Task: estimate the GFN1-xTB (tight binding) result for ordered GaSb$_{0.25}$P$_{0.75}$ (space group P$\bar{4}$3m).
Answer: volume 23.9 Å^3/atom

Task: estimate the GGA-PBEsol result for the (100) surface of TiW2 (space group Fmmm) (4.7 Å film).
Answer: average nearest-neighbor distance ⟨d$_{NN}$⟩ 2.549 Å, distance between the top and bottom atomic planes of the slab 3.087 Å and minimum nearest-neighbour distance 2.507 Å

Q: What does HSE06@PBE give for ordered Ga$_{0.6}$Al$_{0.4}$As (space group Cm)?
A: The theoretical band gap is 1.71 eV.
In the lab, Ga0.6Al0.4As (alloy, F-43m) shows a band gap of 1.92 eV (film, 296 K, band-edge photoluminescence peak energy, composition by AES).

Q: What does HSE give for Li$_2$Sb$_2$SeS$_3$ (space group Pm) (remark: doubtful: it includes the strain energy of another functional's geometry)?
A: The excess enthalpy over a mechanical mixture of P21/m LiSbS$_2$ and P21/m LiSbSe$_2$ is -1.510 meV atom⁻¹.